DFT results

When an O atom (bonded to 2 In and 2 Zn; 3.55 Å from the defect) at an O vacancy holding two H (charge +2; as one H on metal and a hydroxyl; the missing O was bonded to 3 In and 1 Zn; nearest metals In at 2.0 Å, In at 2.3 Å, In at 2.4 Å, Zn at 2.4 Å and Zn at 3.0 Å) in am-InGaZnO4 is calculated with HSE06 on r²SCAN geometries (remark: such values missed their lab check; a learned potential made the glass), the oxygen-17 quadrupolar coupling C_Q is 1.58 MHz.